Computed values

Task: estimate the r2SCAN+U result for Sm2CoAlO6 [R-3].
Answer: incompressibility 214 GPa

Task: estimate the r²SCAN result for Zr2SnN [P6_3/mmc, no. 194].
Answer: magnetization M 0.0 μ_B/atom

Task: estimate the r²SCAN result for Hf2SiAsTe2 [P-4m2, no. 115].
Answer: minimum over directions of the r2SCAN phonon-limited resistivity ρ at 300 K 11.20 μΩ-cm, resistivity ratio of the least conductive to the most conductive direction at the r2SCAN level 36.62, Ziman resistivity ρ_e-ph at T = 77 K (r²SCAN) 2.24 μΩ-cm, r2SCAN phonon-limited TCR at 300 K 0.381 % per K, Drude momentum relaxation time at T = 300 K calculated with r²SCAN 19.6 fs and intraband plasma energy at the r2SCAN level 3.89 eV

Q: What does LDA give for LaSiBr [P-3m1]?
A: The volume per atom is 26 A^3/atom.

Task: estimate the a calculation of effective masses (r2SCAN on HSE06's structure, without spin-orbit coupling) result for GeSbAsO6 [P312, no. 149].
Answer: smallest principal effective mass of holes 0.39 mₑ, highest hole effective mass in any crystal direction 0.64 mₑ, energy separation to the next band at the valence band maximum 2.37 eV, minimum interband spacing to the next-higher band over near-edge electron states 0.74 eV and smallest separation ΔE_min to the next band for near-edge hole states 2.19 eV

Q: What does r²SCAN give for Ti7C [P3m1, no. 156]?
A: The magnetization M is 0.0 μ_B/atom.

Task: estimate the HSE06 result for Mg4ScPS4 [P4/nmm, no. 129].
Answer: magnetization M 0.0 μ_B/atom

When NbO2 (P42/mnm) is measured, the formation enthalpy is -190.9 kcal/mol (tetragonal, TiO2 type, 298 K).
Q: What does r²SCAN give for rutile niobium(IV) oxide [P4_2/mnm, no. 136]?
A: The ΔH_f is -2.7 eV/atom.